DFT results

Q: What does HSE06 hybrid DFT give for CdHg3Se4 (Pm-3m, No. 221) (remark: doubtful: the cell and its end members may not have kept one structure)?
A: The CdSe–HgSe mixing energy (Fm-3m endmembers as reference) is 1.986 meV atom⁻¹.